Computed values

We ran DFT-r2SCAN on FePd6Au5 [Cmmm, no. 65] and found that its DOS at EF with SOC is 0.42 per eV per atom.

When GePS [Pnna, no. 52] is calculated with r2SCAN+rVV10, the Vzz at the P nucleus is -7.54 ×10²¹ V/m², the asymmetry parameter η of the P EFG tensor is 0.44, the Vzz at the S nucleus is -15.9 ×10²¹ V/m², the asymmetry parameter η of the S EFG tensor is 0.40, the S quadrupolar coupling magnitude is 26.6 MHz and the highest nuclear quadrupole resonance frequency of sulfur is 13.7 MHz.

When C6H11Cd2Cl5N2O3 [P-1, no. 2] is calculated with r2SCAN + SOC, the valence-band spin splitting Δv is 0.00 meV, the VB spin-splitting coefficient α is 0.00 eV Å, the magnitude of the conduction-band spin splitting is 0.00 meV and the SOC-induced spin-splitting parameter α (conduction band) is 0.00 eV Å.

When KSn2I5 [I4/mcm] is calculated with r2SCAN+rVV10, the K 3p electron count per atom (filled states) is 6.0, the occupied K 3p band centre relative to the VBM is -13.19 eV, the Sn 5s electron count per atom (filled states) is 1.9, the occupied Sn 5s band centre relative to the VBM is -5.34 eV, the Sn 5p electron count per atom (filled states) is 1.7 and the I 5p electron count per atom (filled states) is 5.3.